Computed values

Q: What does HSE06-D3(BJ)//r²SCAN+rVV10 with a ωB97M-V cluster correction give for the etch step (*O)3SiF + H2S(g) → (*O)2SiF(SH) + *OH (H2S breaking the Si-O back bond) on α-cristobalite SiO2(101) with 4.9 single silanols per nm² (1.63 nm² cell) (remark: not checked against measurements)?
A: The adsorption energy E_ads before reaction (negative = exothermic) is -0.49 eV and the product energy minus the sum of the isolated reactant energies is 1.15 eV.

Q: What does rev-vdW-DF2//r²SCAN+rVV10 give for the reaction GeH4(g) + Cl* → H* + GeH3Cl(g) (exchange with a surface group; the two bonds swap partners) at a surface Si atom on Cl-terminated Si(001)-(2×1) under +1.5% biaxial strain (2.44 nm² cell) (remark: not checked against measurements)?
A: The E_ads before reaction (negative = bound) is -0.13 eV, the energy of reaction between isolated reactants and isolated products is 0.26 eV, the energy of the adsorbed products relative to the separated reactants, before desorption is 0.19 eV and the energy needed to release the adsorbed product into the gas phase is 0.07 eV.